{"compound": "GaAuSr", "space_group": "P6₃/mmc, no. 194", "method": "DFT (r2SCAN)", "Au quadrupolar coupling constant C_Q (absolute value) [MHz]": 424, "maximum gold nuclear quadrupole resonance (NQR) frequency [MHz]": 212}
{"compound": "La4NiIr", "space_group": "C2/m", "method": "DFT (r2SCAN)", "Ir quadrupolar coupling constant C_Q (absolute value) [MHz]": 175, "maximum iridium nuclear quadrupole resonance (NQR) frequency [MHz]": 89.0}
{"compound": "Ga₂AuCuZr₂", "space_group": "P3m1, no. 156", "method": "DFT (r2SCAN)", "Au quadrupolar coupling constant C_Q (absolute value) [MHz]": 50.0, "maximum gold nuclear quadrupole resonance (NQR) frequency [MHz]": 25.0}
{"compound": "AuKO₂", "space_group": "Cmcm, no. 63", "method": "DFT (r2SCAN)", "Au quadrupolar coupling constant C_Q (absolute value) [MHz]": 160, "maximum gold nuclear quadrupole resonance (NQR) frequency [MHz]": 84.0}